Formula; System; Theory; Remark; Eth (thermochemical, 0 K) [eV]
gas-phase dissociative ionization e⁻ + IrMe(CO)3 → IrMe(CO)2⁺ + CO + 2 e⁻; -; CCSD(T)//ωB97X-D3(BJ); not checked against measurements; 9.92
gas-phase dissociative ionization e⁻ + Sc(OH)(OEt)2 → Sc(OEt)2⁺ + OH + 2 e⁻; -; B2GP-PLYP-D3(BJ)//ωB97X-D3(BJ); not checked against measurements; 11.01
gas-phase dissociative ionization e⁻ + CrCp(OH) → Cr(OH)⁺ + Cp + 2 e⁻; -; ωB97M-V//ωB97X-D3(BJ); not checked against measurements; 10.79
gas-phase dissociative ionization e⁻ + VHEt3 → VHEt2 + C2H5⁺ + 2 e⁻; -; B2GP-PLYP-D3(BJ)//ωB97X-D3(BJ); not checked against measurements; 10.03
gas-phase dissociative electron attachment e⁻ + Ga(OH)(Me-amd)2 → Ga(Me-amd)2 + OH⁻; Me-amd: N,N'-dimethylacetamidinato; B2GP-PLYP-D3(BJ)//ωB97X-D3(BJ); not checked against measurements; 2.90
gas-phase dissociative ionization e⁻ + AlMe2(NC4H8) → AlMe(NC4H8) + CH3⁺ + 2 e⁻; ligand: pyrrolidino; r2SCAN-D4//ωB97X-D3(BJ); not checked against measurements; 13.44
gas-phase dissociative electron attachment e⁻ + CoCp(CO)(CNMe) → CoCp(CO)⁻ + CNMe; CNMe: methyl isocyanide; B2GP-PLYP-D3(BJ)//ωB97X-D3(BJ); "not checked against measurements; the double hybrid and the other functionals disagree"; 2.14
gas-phase ion-pair formation e⁻ + Mg(OiPr)2 → Mg(OiPr)⁻ + OiPr⁺ (rearranged) + e⁻; -; PBE0-D3(BJ)//ωB97X-D3(BJ); not checked against measurements; 8.27
gas-phase dissociative ionization e⁻ + Rh(iPr-amd)(C2H4) → Rh(C2H4)⁺ + iPr-amd + 2 e⁻; iPr-amd: N,N'-diisopropylacetamidinato; ωB97M-V//ωB97X-D3(BJ); not checked against measurements; 10.16
the gas-phase dissociative ionization e⁻ + PH(NEt2)2 → P(NEt2)2 + H⁺ + 2 e⁻; -; PBE0-D3(BJ)//ωB97X-D3(BJ); not checked against measurements; 16.69
gas-phase dissociative ionization e⁻ + HfCl3(NMe2) → HfCl3 + NMe2⁺ (rearranged) + 2 e⁻; -; PBE0-D3(BJ)//ωB97X-D3(BJ); not checked against measurements; 9.99
gas-phase dissociative ionization e⁻ + Ti(vinyl)(NMe2)3 → Ti(vinyl)(NMe2)2⁺ + NMe2 + 2 e⁻; -; r2SCAN-D4//ωB97X-D3(BJ); not checked against measurements; 8.95
gas-phase dissociative ionization e⁻ + PdF(acac) → Pd(acac) + F⁺ + 2 e⁻; acac: acetylacetonato; ωB97M-V//ωB97X-D3(BJ); not checked against measurements; 20.85
the gas-phase dissociative electron attachment e⁻ + W(CO)5(SMe2) → W(CO)5⁻ + Me2S; -; r2SCAN-D4//ωB97X-D3(BJ); not checked against measurements; -0.76
gas-phase dissociative electron attachment e⁻ + RuCpEt → RuEt⁻ + Cp; -; CCSD(T)//ωB97X-D3(BJ); "not checked against measurements; some of this molecule's thresholds have a large triples correction"; 3.78
electron-induced ion-pair dissociation of gaseous Cr(C2H4)(CO)4 into CO⁺ and Cr(C2H4)(CO)3⁻; -; PBE0-D3(BJ)//ωB97X-D3(BJ); "not checked against measurements; the double hybrid and the other functionals disagree"; 14.03
gas-phase dissociative electron attachment e⁻ + Ru(allyl)I(CO) → RuI(CO) + allyl⁻; -; CCSD(T)//ωB97X-D3(BJ); "not checked against measurements; some of this molecule's thresholds have a large triples correction; a ground state's spin is unsure"; 3.05
the gas-phase ion-pair formation e⁻ + Ru(NH2)(hfac)(CO)2 → Ru(hfac)(CO)2⁺ + NH2⁻ + e⁻; hfac: hexafluoroacetylacetonato; PBE0-D3(BJ)//ωB97X-D3(BJ); not checked against measurements; 10.03
gas-phase dissociative ionization e⁻ + VCl3(NHtBu) → VCl3 + NHtBu⁺ (rearranged) + 2 e⁻; -; r2SCAN-D4//ωB97X-D3(BJ); not checked against measurements; 8.17
F⁻ formation from gaseous HfF4(PH3) by electron-induced ion-pair dissociation, leaving HfF3(PH3)⁺; -; CCSD(T)//ωB97X-D3(BJ); not checked against measurements; 9.73
gas-phase dissociative electron attachment e⁻ + Co(NH2)(iPr-amd) → Co(NH2) + iPr-amd⁻; iPr-amd: N,N'-diisopropylacetamidinato; ωB97M-V//ωB97X-D3(BJ); "not checked against measurements; spin-contaminated"; 2.03
gas-phase ion-pair formation e⁻ + Hf(NMe2)3(NSi2H6) → Hf(NMe2)3⁺ + NSi2H6⁻ + e⁻; -; ωB97M-V//ωB97X-D3(BJ); not checked against measurements; 7.46
gas-phase electron-impact dissociative ionization Co(CO)(NO)(N2) + e⁻ → CO⁺ + Co(NO)(N2) + 2e⁻; -; CCSD(T)//ωB97X-D3(BJ); "not checked against measurements; some of this molecule's thresholds have a large triples correction"; 15.68
gas-phase ion-pair formation e⁻ + SeMe(OSiMe3) → SeMe⁻ + OSiMe3⁺ (rearranged) + e⁻; -; PBE0-D3(BJ)//ωB97X-D3(BJ); not checked against measurements; 7.10